Calculated properties

When the (211) facet of SnIn2CrAs4 (No. 121) is calculated with r²SCAN+rVV10, the surface formation energy is 0.80 J/m^2.

When LiCu2Se2 (P-421m) is calculated with DFT-r2SCAN, the magnetization M is 0.00 Bohr magnetons per atom.

When Ga9Cd2Ca3 (No. 71) is calculated with DFT-r2SCAN, the G is 21 GPa and the Young's modulus (Y) is 57 GPa.

When ordered Sn1.5Si0.5O6P (No. 1) is calculated with DFT-r2SCAN, the cell volume per atom is 13.6 A^3/atom.